DFT results

1. Co2Ni3Al2 (C2/m, no. 12): AM05 (remark: doubtful: it includes the strain energy of another functional's geometry) heat of formation -0.3 eV atom⁻¹
2. Hf3Pd2CuZn3 (P-62m): TM (remark: doubtful: it includes the strain energy of another functional's geometry) heat of formation -0.4 eV atom⁻¹
3. Rb2CrCl4 (I4/mmm, no. 139): vdW-DF-cx heat of formation -1.8 eV atom⁻¹
4. CdSnO3 (R3c, no. 161): PBEsol+D3 (remark: doubtful: it includes the strain energy of another functional's geometry) heat of formation -1.5 eV atom⁻¹